{"formula": "LiC₂S₂", "sg": "C2/m", "xc": "BLYP+D3", "remark": "without LO-TO splitting", "maximum zone-center phonon frequency (no LO-TO splitting) [cm^-1]": 1437}